Compound, Symmetry, Method, Result
TiTaMoIr, "F-43m, #216", PET-OMat-S (machine-learned potential), longitudinal acoustic velocity (polycrystalline average) 5.219 km s⁻¹; vt (polycrystal) 2.813 km s⁻¹; elastic Debye temperature θD 371.9 K
Cs2SrF4, I4/mmm, HSE06 hybrid DFT, calculated lowest direct band-gap energy E_dir 7.642 eV